First-principles data

When Hf₄Pt₄BiSb₃ (#42) is calculated with MACE-MPA-0 (machine-learned potential) (remark: doubtful: it includes the strain energy of another functional's geometry), the formation energy is -0.7 eV per atom.
We ran r²SCAN+rVV10 on LiCuIn₂Se₂S₂ (#5) and found that its hole mass (harmonic mean over directions) is 0.477 m_e.